At the LAK level, Si on Hf's site in a stack of monoclinic HfO2(010) between W(110) electrodes with 5.6 more O per nm² (2.0 Å from the electrode's outer plane at interface 1, at a site bonded to 6 O, 9.4×10¹³ per cm²) (remark: one site in one model; includes another atom's leaving its site; includes a wider rearrangement of the stack; another form of the defect shifts it differently; only its sign was checked against measurements) shows an electron injection barrier shift (positive = EWF increase) of 0.30 eV. According to HSE06, Cl_O point defect in a-HfO2 sandwiched by Pt(111) contacts (2.1 Å from the outermost atomic plane of the electrode at interface 1, coordinated by 2 Hf and 1 Pt, 9.9×10¹³ cm⁻²) (remark: one site in one model; includes another atom's leaving its site; includes a wider rearrangement of the stack; another form of the defect shifts it differently; run without spin; only its sign was checked against measurements) has an electron injection barrier shift (positive = EWF increase) of -0.46 eV. According to r²SCAN, substitutional O_N in the a-HfO2-based stack between TaN(001) electrodes, O excess 4.8 nm⁻² (6-fold Ta-coordinated site in the electrode, 4.4 Å from interface 1, 8.0×10¹³ cm⁻²) (remark: one site in one model; only its sign was checked against measurements) has an electron injection barrier shift (positive = EWF increase) of 0.00 eV. At the HSE06 level, V_O in TiN(001)/m-ZrO2(010)/TiN(001) with 5.5×10¹⁴ cm⁻² extra O (4-fold Zr-coordinated site in m-ZrO2, 4.4 Å from the electrode's outermost plane at interface 1, 9.2×10¹³ cm⁻²) (remark: one site in one model; only metastable here; only its sign was checked against measurements) shows an electron injection barrier shift (positive = EWF increase) of -0.01 eV.